Computed values

LAK on r2SCAN geometries predicts that a Zn atom (bonded to 3 O and 1 H; to 4 O without the defect; 1.65 Å from the defect) at an O vacancy holding one H (charge -1; as H on metal; the missing O was bonded to 2 Ga and 1 Zn; nearest metals Zn at 1.8 Å, Ga at 1.8 Å, Ga at 2.4 Å, Ga at 3.0 Å and Ga at 3.2 Å) in amorphous GaZnO_x (Ga/Zn = 2/1) (remark: such values missed their lab check; a learned potential made the glass; it may ionize in a larger cell; metals trap two of the electrons; the sign means little, as η is near 1) has a C_Q (e²qQ/h) of ⁶⁷Zn of 13.5 MHz.

HSE06 on r2SCAN geometries gives a Zn atom (bonded to 4 O at 1.96 to 2.00 Å) in amorphous In-Ga-Zn-O (In:Ga:Zn = 5:1:3) (sample 6, generated by quenching, no defect introduced) (remark: such values missed their lab check; a learned potential made the glass) a C_Q (e²qQ/h) of ⁶⁷Zn of 31.3 MHz.

HSE06 on r2SCAN geometries predicts that a Zn atom (bonded to 4 O; 4.00 Å from the defect) at an O vacancy holding two H (charge +2; as one H on metal and a hydroxyl; the missing O was bonded to 2 In and 2 Zn; nearest metals Zn at 1.9 Å, Zn at 1.9 Å, In at 2.6 Å, In at 2.9 Å and Zn at 3.3 Å) in amorphous InZnO_x (In/Zn = 1/5) (remark: such values missed their lab check; a learned potential made the glass) has a C_Q (e²qQ/h) of ⁶⁷Zn of -22.0 MHz.

HSE06 on r2SCAN geometries gives a Zn atom (bonded to 4 O; 3.77 Å from the defect) at interstitial H (charge +1; as a hydroxyl; nearest metals Ga at 2.5 Å, Zn at 2.5 Å, Zn at 2.8 Å, Ga at 3.0 Å and Zn at 3.3 Å) in amorphous GaZnO_x (Ga/Zn = 1/2) (remark: such values missed their lab check; a learned potential made the glass; includes a lasting rearrangement of the glass) a C_Q (e²qQ/h) of ⁶⁷Zn of 28.9 MHz.

DFT (r2SCAN) predicts that a Zn atom (bonded to 4 O; 3.59 Å from the defect) at interstitial H (charge -1; as a hydroxyl; nearest metals Zn at 2.4 Å, Ga at 2.4 Å, Ga at 2.6 Å, Ga at 2.8 Å and Zn at 3.1 Å) in amorphous In-Ga-Zn oxide (In:Ga:Zn = 1:3:6) (remark: such values missed their lab check; a learned potential made the glass; metals trap two of the electrons, and in HSE06 such forms are almost never as stable as charge +1) has a C_Q (e²qQ/h) of ⁶⁷Zn of -17.8 MHz and an asymmetry parameter η of the electric field gradient tensor of 0.72.

DFT (r2SCAN) gives a Zn atom (bonded to 4 O at 1.92 to 2.21 Å) in amorphous In-Ga-Zn-O (In:Ga:Zn = 1:2:1) (sample 8, generated by quenching, no defect introduced) (remark: such values missed their lab check; a learned potential made the glass) a C_Q (e²qQ/h) of ⁶⁷Zn of 32.5 MHz and an asymmetry parameter η of the electric field gradient tensor of 0.24.

LAK on r2SCAN geometries gives a Zn atom (bonded to 4 O; 3.72 Å from the defect) at interstitial H (charge +1; as a hydroxyl; nearest metals Ga at 2.4 Å, Zn at 2.5 Å, Ga at 2.7 Å, Zn at 2.8 Å and In at 2.9 Å) in amorphous In-Ga-Zn oxide (In:Ga:Zn = 1:1:2) (remark: such values missed their lab check; a learned potential made the glass) a C_Q (e²qQ/h) of ⁶⁷Zn of 22.6 MHz.

HSE06 on r2SCAN geometries predicts that a Zn atom (bonded to 4 O at 1.86 to 2.06 Å) in amorphous In-Ga-Zn-O (In:Ga:Zn = 4:1:1) (sample 7, generated by quenching, no defect introduced) (remark: such values missed their lab check; a learned potential made the glass) has a C_Q (e²qQ/h) of ⁶⁷Zn of -24.0 MHz.

HSE06 on r2SCAN geometries gives a Zn atom (bonded to 4 O at 1.93 to 2.11 Å) in amorphous In-Ga-Zn-O (In:Ga:Zn = 3:2:1) (sample 3, generated by quenching, no defect introduced) (remark: such values missed their lab check; a learned potential made the glass) a C_Q (e²qQ/h) of ⁶⁷Zn of 21.4 MHz.

DFT (r2SCAN) predicts that a Zn atom (bonded to 4 O; to 5 O without the defect; 2.55 Å from the defect) at an O vacancy holding one H (charge +1; as H on metal; the missing O was bonded to 2 In and 2 Zn; nearest metals Zn at 1.9 Å, In at 2.1 Å, Zn at 2.6 Å, In at 3.0 Å and In at 3.6 Å) in amorphous InZnO_x (In/Zn = 1/1) (remark: such values missed their lab check; a learned potential made the glass) has a C_Q (e²qQ/h) of ⁶⁷Zn of 20.2 MHz and an asymmetry parameter η of the electric field gradient tensor of 0.64.

DFT (r2SCAN) gives a Zn atom (bonded to 4 O; 3.32 Å from the defect) at an O vacancy holding two H (charge +2; as one H on metal and a hydroxyl; the missing O was bonded to 3 Ga; nearest metals Ga at 1.8 Å, Ga at 2.0 Å, Ga at 2.2 Å, Ga at 3.1 Å and Zn at 3.6 Å) in amorphous Ga-Zn oxide (Ga:Zn = 5:1) (remark: such values missed their lab check; a learned potential made the glass) a C_Q (e²qQ/h) of ⁶⁷Zn of -17.0 MHz and an asymmetry parameter η of the electric field gradient tensor of 0.74.

DFT (r2SCAN) predicts that a Zn atom (bonded to 4 O; 3.26 Å from the defect) at an O vacancy (charge 0; the missing O was bonded to 4 Zn; nearest metals Zn at 1.6 Å, Zn at 1.7 Å, Zn at 1.7 Å, Zn at 2.0 Å and Zn at 3.1 Å) in amorphous GaZnO_x (Ga/Zn = 1/5) (remark: such values missed their lab check; a learned potential made the glass) has a C_Q (e²qQ/h) of ⁶⁷Zn of 28.4 MHz and an asymmetry parameter η of the electric field gradient tensor of 0.61.